Computed values

According to HSE06+D3(BJ), the vanadium selenide V2Se5 in P2_1/m has a D(E) averaged from about 0.4 eV below to about 0.4 eV above E_F of 0.216 states/eV per atom, a spin polarization around the Fermi energy of 44.33 % and a maximum spin magnetic moment on a single atom of 1.475 μB. According to PET-MAD-S 1.6 (machine-learned potential), MgPbSeS in I41md has a lowest optical-branch frequency at the BZ center (negative for an imaginary mode) of -111.4 cm^-1.